Simulation summary

[HSE06 on r²SCAN+rVV10 geometries] barium-doped Hf0.5Zr0.5O2 in the polar Pca2_1 phase, Ba on 3.12% of cation sites with compensating V_O on 1.56% of O sites, film orientation (001), biaxial strain +3%, one Zr16Hf15BaO63 SQS, switching path: uniform, via Pbcm, oxygen through the cation planes (remark: not checked against measurements): polarization switching barrier = 198.2 meV per formula unit
[r2SCAN meta-GGA] hexagonal La2O3 [P-3m1, #164], Hf–F defect pair (Hf_La–F_O), energetically preferred configuration in each charge state (remark: not checked against measurements): E(+/−) - E_VBM = 4.02 eV, rate of change with pressure of ET − EV for the (+1/-1) level = 9 meV/GPa, pressure coefficient of the energy separation from the (+1/-1) level up to the CBM = -7 meV/GPa
[HSE06 hybrid DFT] rutile GeO2 [P42/mnm], Pt on Ge's site, charge +1, spin 1/2, about D2h symmetry, nucleus: O with 3 Ge at 1.88 to 1.90 Å, 3.92 Å from the atom with the most spin, mean of 8 alike: ¹⁷O hyperfine coupling (Axx + Ayy + Azz)/3 = -0.53 MHz, ¹⁷O anisotropic HFCC A_aniso (A∥ = A_iso + 2A_aniso) = -1.27 MHz, ¹⁷O nuclear quadrupole coupling e²Qq/h = 7.96 MHz, electric field gradient asymmetry parameter = 0.13, net unpaired spin inside the atomic Voronoi polyhedron = 0.006 electrons, p-projected spin magnetization within the atom's PAW sphere = 0.005 electrons
[ωB97M-V//ωB97X-D3(BJ)] gas-phase abstraction Cu(P(CH3)3)(acac) + CH3 → Cu(P(CH2)(CH3)2)(acac) + CH4, acac: acetylacetonate (remark: this method missed its lab check on transition metals' reaction enthalpies): heat of reaction ΔH at 298 K = -21.0 kJ mol⁻¹, ΔG of reaction at 100 °C and 1 bar = -16.3 kJ mol⁻¹, ΔG of reaction at 200 °C and 1 bar = -14.7 kJ mol⁻¹, ΔG of reaction at 300 °C and 1 bar = -12.9 kJ mol⁻¹, ΔG of reaction at 400 °C and 1 bar = -11.1 kJ mol⁻¹
[HSE06 hybrid DFT] monoclinic HfO2, Ta–Ba defect pair (Ta_Hf–Ba_Hf), charge 0, spin 1/2, about C1 symmetry, nucleus: Hf with 7 O at 1.97 to 2.45 Å, 2.27 Å from the atom with the most spin (remark: this charge is never the stable one; the isotropic part lacks core polarization): A_iso(¹⁷⁷Hf) = -21.5 MHz, axial part (A∥ − A_iso)/2 of the ¹⁷⁷Hf hyperfine tensor = -0.59 MHz
[PBEsol ΔSCF on HSE06 geometries] bilayer of a-ZrO2 on top of a-Al2O3, O atom (bonded to 4 Zr at 2.18 to 2.44 Å; 4.6 Å from the defect's centre; 5.4 Å into the amorphous ZrO2 from the other interface) at an O vacancy (charge +1; spin moment 1 μB; 5.6 Å into the amorphous ZrO2 from the interface) in a stack (remark: atoms' shifts narrowly missed their lab check; one small model of the interface; the mean of any spin-split line; includes a wider rearrangement of the stack): O 1s CLS vs. the same atom with the defect absent = 0.09 eV
[DD-PBE0 on HSE06 geometries] low quartz (SiO2), Hf–Hf defect pair (Hf_Si–Hf_Si), charge +1, spin 1/2, about C1 symmetry, nucleus: O with 2 Hf at 2.08 to 2.14 Å, with the most spin: ¹⁷O hyperfine coupling (Axx + Ayy + Azz)/3 = -52.8 MHz, ¹⁷O anisotropic HFCC A_aniso (A∥ = A_iso + 2A_aniso) = -133 MHz, ¹⁷O nuclear quadrupole coupling e²Qq/h = -15.7 MHz, net unpaired spin inside the atomic Voronoi polyhedron = 0.924 electrons
[rev-vdW-DF2] surface-hydroxylated α-Al2O3(0001) with bridge-bonded OH at an areal density of 15.3 nm⁻², band of the bend of OH bonded to two Al (the 2nd highest in wavenumber of 3 such; 2 modes per cell) at the reacting site before the step O-H* + SiPh(OMe)3 → O-SiPh(OMe)2* + MeOH, computational cell 1.4 nm² in area (remark: such values missed their lab check in r2SCAN+rVV10; less sure, as it couples to atoms that were held): intensity-weighted band centre (harmonic) = 791 cm⁻¹
[ωB97M-V/SMD//B3LYP-D4] aqueous oxidation of the Ge-Ge bond of GeH3-GeH3 (a cluster model of germanium) by ClO⁻, microsolvated by 3 additional waters, 1 mol/L etchant, concerted oxidation (remark: this method missed its lab check): ΔE_elec of the reactant complex vs. separated reactants = -21.0 kJ mol⁻¹, electronic energy of the transition state relative to the separated reactants (2 Ge-O bonds form, Ge-Ge breaks and O-Cl breaks) = 66.9 kJ/mol, electronic energy of the product complex relative to the isolated reactants = -374.4 kJ mol⁻¹
[ωB97M-V//ωB97X-D3(BJ)] gaseous PMe2(tBu), name: (tert-butyl)dimethylphosphine: phosphorus 3p content of the orbital vacated by vertical electron removal = 66 %, carbon 2p content of the orbital vacated by vertical electron removal = 12 %, phosphorus 3s content of the orbital vacated by vertical electron removal = 12 %, hydrogen 1s content of the orbital vacated by vertical electron removal = 8 %, root-mean-square (RMS) radius of the orbital from which the electron is removed in vertical ionization = 1.7 Å
[HSE06 ΔSCF on r²SCAN geometries] h-BN [P63/mmc], Mg on B's site next to N on B's site, at the measured lattice, charge -1, atom: N with 3 N at 1.39 to 1.52 Å, part of the defect (remark: such values missed their lab check): N 1s core-level binding energy shift from the defect-free crystal = 2.11 eV
[PBEsol at r²SCAN's lattice] diamond cubic Si [Fd-3m, #227], Li–Pt defect pair (Li_i–Pt_Si), charge state +1, C_3v symmetry (remark: the ground state's spin is unsure): mean Li–Si distance over 3 neighbors of the defect Li atom in a 64-site cell with one k-point = 2.432 Å
[r²SCAN+rVV10//rev-vdW-DF2] the reaction CHOH* → COH* + H* on Si/Ti-terminated C54-TiSi2(131) (axes a < b < c) (remark: not checked against measurements): reaction energy E_rxn, non-interacting separate adsorbates = 0.41 eV
[r²SCAN on HSE06 geometries] cubic diamond (C), Mg–Be defect pair (Mg_C–Be_C), charge +1, spin 1/2, about Cs symmetry, nucleus: C with 4 C at 1.54 to 1.55 Å, 2.39 Å from the atom with the most spin, mean of 2 alike: net unpaired spin inside the atomic Voronoi polyhedron = 0.031 electrons
[optB88-vdW//rev-vdW-DF2] reaction Al(CH3CH(CH2)CH3)(Cp)* → Al(Cp)* + CH3CH(CH2)CH3* on Al/Cu-terminated θ-CuAl2(101) (remark: this method puts whole depositions too far uphill): reaction energy E_rxn, non-interacting separate adsorbates = -0.12 eV
[rev-vdW-DF2] ALD surface step CH3OH* + Cl* → CH3O* + HCl* on Mo(321) with 7.2 nm⁻² of preadsorbed Cl, slab area 1.11 × 10⁻¹⁴ cm² per cell (remark: this method missed its lab check on clean surfaces' barriers; the barrier may be too high, as the path starts above the reactants' lowest state): ETS − EIS, with the reactants adsorbed separately as the initial state = 1.08 eV, Ea,rev (from separately adsorbed products) = 0.24 eV
[transition-state theory on PBEsol with r²SCAN+rVV10's prefactor] isolated Ir adatom on Au(111) under 3% biaxial compressive strain (remark: not checked against measurements; functionals disagree on its spin; the prefactor is assumed, and may be tenfold off): exchange rate per path with a surface atom at 25 °C = 0.14 s⁻¹, exchange rate per path with a surface atom at 100 °C = 67 s⁻¹, exchange rate per path with a surface atom at 250 °C = 75000 s⁻¹, exchange rate per path with a surface atom at 400 °C = 3.7e+06 s⁻¹
[rev-vdW-DF2] Sc(N(CH3)2)3 adsorbed on Al/Sc-terminated Al3Sc(111) precovered with 10.3 H per nm², slab area 2.03 × 10⁻¹⁴ cm² per cell (remark: the surface itself rearranges): net QTAIM charge on the adsorbate = -0.16 e, change in work function due to adsorption = -0.37 eV, highest adsorbate normal-mode frequency (harmonic approximation) = 3002 cm⁻¹
[r²SCAN ΔSCF] amorphous In-Ga-Zn oxide (In:Ga:Zn = 2:1:3), Zn atom (neighbours O at 1.98, 2.04, 2.05 and 2.07 Å; nearest metal Ga at 2.86 Å; 2.27 Å from the defect) at an O vacancy (charge +2; the missing O was bonded to 1 In, 1 Ga and 2 Zn; nearest metals Zn at 2.1 Å, Zn at 2.3 Å, In at 2.4 Å, Ga at 2.4 Å and Zn at 3.3 Å) (remark: not checked against measurements; a learned potential made the glass; without the cell's charged background, about 0.2 eV higher per unit of positive charge): zinc 2p core-level binding energy minus its mean value in the film without defects = 0.60 eV
[HSE06 ΔSCF on r²SCAN+rVV10 geometries] pristine MgO(100), surface Mg atom (bonded to 5 O, and to O of the adsorbate; 0.1 Å above the adsorbate-free surface's top heavy atom; one of 4 alike) beside intact adsorbed Si(OEt)4, adsorbate coverage of 0.71 per nm² (remark: its lab check passed, but had no case like this): EB(Mg 2p3/2) − EB(substrate Mg 2p3/2) = 0.66 eV
[ωB97X-D3(BJ)] gaseous SiH(CH2CH3)2(N(CH3)2): permanent electric dipole moment (μ) = 0.77 D
[r²SCAN+rVV10] clean GaAs(110), etch step *GaF + HF(g) → *GaF-F + H (on 1 As) (HF splitting its H-F bond; once the site has reacted with 1 HF), simulation box with 1.35 nm² in-plane area (remark: the saddle covers only a later part of the step): Ga-F distance at the transition state (a bond that the reaction forms) = 1.97 Å, fluorine–hydrogen separation in the transition state for the bond that breaks = 1.29 Å, lower bound for the imaginary wavenumber at the transition state = 852 cm⁻¹
[HSE06 hybrid DFT] O interstitial in amorphous In-Ga-Zn-O (In:Ga:Zn = 1:1:2), at a site where it rests at charge 0 as a peroxide ion, with O bonded to In at 2.17 Å, Zn at 2.25 Å, In at 2.31 Å, and O bonded to Zn at 1.95 Å, In at 2.12 Å, Fermi level at the conduction band minimum, against ½O2 (remark: a learned potential made the glass; not checked against measurements, and a related check on crystals missed; a single hole may be bound too weakly; one site in one model): formation energy in charge state -1 = 0.15 eV
[r²SCAN on r²SCAN+rVV10 geometries] bare GaN(10-10), reacted Si2H6 (split into H4Si2 (on N) and 2 × H (on Ga)), coverage 1.01 per nm² (remark: other products may be lower): change in vacuum level on adsorption (after minus before) = -0.21 eV